| Crystal | Space group | Functional | Formation energy [eV/atom] |
|---|---|---|---|
| Si3 Sn1 | P3m1 | LAK | 0.20 |